Calculations on gaseous As(NMe2)2⁺ (singlet, cation of: bis(dimethylamido)arsenic) with ωB97X-D3(BJ) yield an arsenic–nitrogen distance (centre to ligand) of 1.749 Å and a N–As–N angle of 107 degrees.